Computed values

Mn₂AuN (manganese gold nitride) (R3̄m, rhombohedral), neutral Mn monovacancy (V_Mn), 28-atom supercell, referenced to the pure elements by hybrid DFT (HSE06) (remark: doubtful: it includes the strain energy of another functional's geometry) → formation energy E<sub>f</sub> 1.62 eV
tetragonal Rb<sub>2</sub>NaHgF<sub>6</sub> (I4/m), substitutional Ba on the Rb site (BaRb), substituted fraction x = 1/6 by DFT (PBEsol) → electronic density of states near the Fermi level (within about 0.4 eV) 0.466 states/eV per atom
hexagonal SrPt<sub>3</sub>Si<sub>2</sub>(10-10) (P6<sub>3</sub>/mmc), 7.2 Å thin film by DFT (r2SCAN) → nearest-neighbor distance averaged over all atoms 2.488 Å, vertical distance between the film's topmost and bottommost nuclei 5.803 Å, closest atom–atom distance 2.268 Å
monoclinic Ag<sub>5</sub>Cu<sub>3</sub> (C2/m) by DFT (r2SCAN) → unit-cell edge length a 9.526 Å, b-axis length 2.863 Å, unit-cell parameter c 9.284 Å